Simulation summary

At the r2SCAN meta-GGA level, Mo2Rh3Zn [P4/mmm, #123] shows a plasma frequency of 6.35 eV, a rms Fermi velocity of 6.27 ×10⁵ m/s, a resistivity times mean free path of 7.91 ×10⁻¹⁶ Ω m², a lowest plasma frequency of 5.69 eV, a highest plasma frequency of 6.66 eV and a resistivity times mean free path along best axis of 7.24 ×10⁻¹⁶ Ω m². At the r2SCAN+rVV10 level, LiBa2AlS4 [P2_1/m, #11] shows a distance to the next valence band of 0.09 eV. At the HSE06 hybrid DFT level, CaLa2Se4 [P2/m, #10] shows a theoretical band gap of 2.00 eV. At the r2SCAN+rVV10 shifted to the HSE06 gap level, CrSbS3 (chromium antimony trisulfide) [P2_1/m, #11] shows a refractive index at 589 nm (at 32° from c) of 3.59, a refractive index at 589 nm (at 31° from a) of 3.69 and a refractive index at 589 nm (along b) of 3.72. At the r2SCAN meta-GGA level, SnSiO3 [P2/c, #13] shows an electron mass (along b) of 0.71 m_e, an electron mass (at 15° from the normal to the ab plane) of 2.3 m_e and an electron mass (at 15° from a) of 7.3 m_e. At the r2SCAN meta-GGA level, Cd2PdNpO6 [C2/m] shows a theoretical band gap of 1.03 eV. According to r2SCAN meta-GGA, SrCu2Ga [R-3m] has a bulk modulus of 60 GPa. According to r2SCAN meta-GGA, ScRh6Al5 [Cmmm, #65] has an interband ε2 (3 eV) of 12 and an interband ε2 (5 eV) of 8.5. At the r2SCAN meta-GGA level, Pt5Au3 [Cmmm, #65] shows a mean Bader charge (Pt) of -0.04 e and a mean Bader charge (Au) of 0.06 e. At the r2SCAN meta-GGA level, Ti4Pd2Zn5 [P2/m, #10] shows a volume of 15.4 Å³/atom. At the r2SCAN meta-GGA level, Sc3Pd2CuIn3 [P-62m, #189] shows a bulk modulus of 103 GPa. At the r2SCAN meta-GGA level, CoPdPt [C2/m, #12] shows a mean Bader charge (Co) of 0.57 e, a mean Bader charge (Pd) of -0.09 e and a mean Bader charge (Pt) of -0.47 e.